DFT results

| crystal | symmetry | system | theory | remark | theoretical smallest valence-to-conduction band separation at the same k-point [eV] | lab value |
|---|---|---|---|---|---|---|
| SrMg3SiN4 | No. 88 | - | PBE+D3 | - | 2.97 | - |
| zinc-blende copper(I) bromide | - | on the r2SCAN structure | an optimally tuned hybrid with spin-orbit coupling | - | 2.93 | band gap = 3.0 eV |
| zirconium triiodide | No. 59 | - | BLYP | it relaxed far from the starting structure | 0.41 | - |
| CrCl2 | Pnnm | - | rVV10 | - | 0.93 | - |
| omeiite (OsAs2) | No. 58 | - | B3LYP | - | 1.92 | - |
| cadmium stannate | No. 55 | on the r2SCAN structure | r2SCAN0 | - | 3.17 | - |
| spinel zinc manganite | - | - | HSEsol | - | 3.10 | band gap = 1.7 eV (spinel, p-type) |
| CsAg5Te3 | P42/mnm | on the r2SCAN+rVV10 structure | r2SCAN0 | - | 1.33 | - |